Simulation summary

TiV₂C₂N (space group No. 5) was studied in PET-OMAD-S (machine-learned potential), where its V/N equals 9 Å^3/atom.
intermetallic ZrIr₂Fe (space group No. 123) was studied in LDA+SOC, where its electronic DOS in a window of about ±0.4 eV centered on the Fermi energy equals 1.092 states/eV per atom, its highest spin moment of any atom equals 1.592 μ_B and its maximum magnitude of the site-projected orbital moment equals 0.120 μ_B.
intermetallic LaTiPd₂Zn (space group No. 119) was studied in OFR2, where its V/N equals 19 Å^3/atom.
Within DD-RSH-CAM, rubidium yttrium indium fluoride (RbYIn₂F₆) (space group No. 146) (at p = 6 GPa) is found to have a computed bandgap energy of 5.0 eV.
Within DFT-r2SCAN, intermetallic V₅Co (space group No. 65) is found to have a lowest zone-centre optic mode frequency (negative when imaginary) of 145.2 cm⁻¹.
InAl2NP2 (space group P3m1) (at 4 GPa) was studied in DFT-HSE06, where its computed minimum direct band gap equals 0.966 eV.
intermetallic TaRuCo (space group No. 194) (at p = 9 GPa) was studied in DFT-r2SCAN (remark: without LO-TO splitting), where its highest Γ-point phonon frequency equals 288 cm⁻¹.
ordered BaAl₀.₅Ga₁.₅Te₄ (space group No. 111) was studied in DFT-HSE06, where its ΔHf equals -1.0 eV per atom.
ordered Ti₂.₅Hf₀.₅Sb (space group No. 115) was studied in DFT-PBEsol, where its ρ_calc equals 7.738 g cm⁻³, its average nearest-neighbor distance equals 2.672 Å, its unit-cell edge length a equals 5.213 Å, its lattice constant c equals 5.222 Å and its average of the 14 shortest interatomic distances from the Hf site equals 3.033 Å.
Within DFT-PBEsol, La3In2 (space group I4/mmm) is found to have a lowest zone-centre optic mode frequency (negative when imaginary) of 36.48 cm⁻¹.
Within DFT (LDA), intermetallic MnPd₂Pb (space group No. 225) (ε_biax = +2.4% in the (001) plane) is found to have an electronic DOS in a window of about ±0.2 eV centered on the Fermi energy of 0.601 states/eV per atom, a mean Fermi velocity ⟨vF⟩ of 5.146 10⁵ m/s, a degree of spin polarisation around EF of -9.88 % and a highest spin moment of any atom of 3.938 μ_B.
LiLa2AuO2Te2 (space group P-4m2) was studied in SevenNet-0 (machine-learned potential) (remark: without LO-TO splitting), where its highest Γ-point phonon frequency equals 387 cm⁻¹.
Within BEEF-vdW, SrNiZnGa (space group R3m) (on the lattice of SrAgZnGa) (remark: without LO-TO splitting) is found to have a highest Γ-point phonon frequency of 139 cm⁻¹.
AgAuCl₄ (silver tetrachloroaurate) (space group No. 15) (ε_biax = -1% in the (001) plane) was studied in r²SCAN+D3(BJ) (remark: without LO-TO splitting), where its highest Γ-point phonon frequency equals 351 cm⁻¹.
InAsO₄ (indium arsenate) (space group No. 88) was studied in GW (G0W0 from PBE), where its computed bandgap energy equals 2.8 eV.
Within MACE-MPA-0+D3(BJ) (machine-learned potential), Ir₃P₃I₅Cl (space group No. 157) is found to have an isotropic shear modulus μ (Hill approximation) of 20.92 GPa, a VRH-averaged elastic modulus E of 55.18 GPa, a second-order elastic constant C11 of 120.1 GPa, a second-order elastic constant C12 of 47.96 GPa, a second-order elastic constant C13 of 20.07 GPa and a second-order elastic constant C33 of 68.66 GPa.
Within HISS, ordered Cd₀.₅Zn₁.₅SnO₄ (space group No. 166) is found to have a computed bandgap energy of 3.0 eV.
Ga₃NP₂ (space group No. 44) was studied in DFT-PBEsol, where its computed minimum direct band gap equals 0.287 eV.
barium osmium bismuth oxide (Ba₂OsBiO₆) (space group No. 148) (at p = 3 GPa) was studied in DFT-HSE06 (remark: not the ground state; without LO-TO splitting), where its highest Γ-point phonon frequency equals 775 cm⁻¹.
Ge₃Si₂C (space group No. 156) was studied in DFT-PBEsol, where its electronic DOS in a window of about ±0.2 eV centered on the Fermi energy equals 0.092 states/eV per atom, its isotropic shear modulus μ (Hill approximation) equals 57.78 GPa, its VRH-averaged elastic modulus E equals 143.4 GPa, its second-order elastic constant C11 equals 163.8 GPa, its second-order elastic constant C12 equals 56.40 GPa and its second-order elastic constant C13 equals 43.89 GPa.
MgMoO₄ (magnesium molybdate) (space group No. 14) was studied in DFT-PBEsol, where its lowest zone-centre optic mode frequency (negative when imaginary) equals 13.97 cm⁻¹.
LaLuCu2O2S2 (space group P4mm) was studied in DFT-PBEsol (remark: without LO-TO splitting), where its highest Γ-point phonon frequency equals 513 cm⁻¹.
Within DFT-PBEsol, Al2Ga2SbAs3 (space group Pmm2) (-0.75% biaxial strain in the (001) plane) is found to have a V/N of 24 Å^3/atom.
Ga4Se3S2 (space group C2/m) was studied in DFT-PBEsol, where its lowest zone-centre optic mode frequency (negative when imaginary) equals 65.61 cm⁻¹.
lead platinum sulfide (Pb₂PtS₆) (space group No. 12) was studied in rev-vdW-DF2 (remark: doubtful: it includes the strain energy of another functional's geometry), where its ΔHf equals -0.3 eV per atom.
L10 MnPd (space group No. 123) (uniaxial [110] strain of -2.25%, laterally clamped) was studied in LDA (VWN), where its electronic DOS in a window of about ±0.4 eV centered on the Fermi energy equals 0.603 states/eV per atom and its highest spin moment of any atom equals 3.760 μ_B. Experiment gives unstrained MnPd (CuAuI type, P4/mmm) an ordered moment of 4.4 μB (for Mn, 298 K, neutron diffraction).
Within DFT-r2SCAN, intermetallic MgHfPtZn (space group No. 216) is found to have a lowest zone-centre optic mode frequency (negative when imaginary) of 94.56 cm⁻¹.
Within GAM, intermetallic RuAl₂ (space group No. 139) (uniaxial strain ε = -1.5% along [110]) is found to have a lowest zone-centre optic mode frequency (negative when imaginary) of 280.5 cm⁻¹.
Ge2Sn4Se5Te (space group P3m1) was studied in N12 (remark: without LO-TO splitting), where its highest Γ-point phonon frequency equals 176 cm⁻¹.
Mo₂O₃ (molybdenum(III) oxide) (space group No. 167) was studied in DFT-PBEsol, where its V/N equals 10 Å^3/atom.
Within r²SCAN+SOC, Ni2AuAg (space group Fm-3m) (on the lattice of Ni2AuSn) is found to have a net magnetic moment μ of 0.2 Bohr magnetons per atom.
ordered Ge₀.₅Si₀.₅O₂ (space group No. 20) was studied in HSE03, where its computed bandgap energy equals 6.2 eV.